| Compound | Space group | System | Theory | Remark | Result |
|---|---|---|---|---|---|
| Pt2Ni2GeSi3 | Pm | +0.75% uniaxial strain along [100] | PBE | - | volume 14.2 Å3/atom |
| Nb2FeNaO6 | P4/mmm, #123 | - | MACE-MPA-0 (machine-learned potential) | - | c44 50.31 GPa; ν_H 0.314; aggregate compressional wave velocity V_P 7.846 km s⁻¹; S-wave velocity of the polycrystalline material 4.084 km s⁻¹; elastic-constant Debye temperature T_D 579.8 K |
| VTaN2 | P-6, #174 | +0.75% uniaxial strain parallel to [1-100] | LAK | doubtful | density of states N(E) averaged over approximately E_F ± 0.4 eV 0.245 states/eV per atom |
| CuNi | P4/nmm, #129 | - | PBEsol | - | density of states N(E) averaged over approximately E_F ± 0.2 eV 1.103 states/eV per atom; average Fermi velocity 2.552 10⁵ m/s; spin polarisation near the Fermi level -63.88 %; maximum local spin moment 0.501 Bohr magnetons |